NaOsO3 [Pnma] / r2SCAN / b-axis hole mass mh,b: 2.0 m_e / effective hole mass along the crystallographic c axis: 2.6 m_e / hole effective mass along [100]: 3.0 m_e